vdW-DF2 run on CsRhSe2 [P-3m1, no. 164] (remark: without LO-TO splitting) finished: highest optical phonon frequency at Γ = 198 cm-1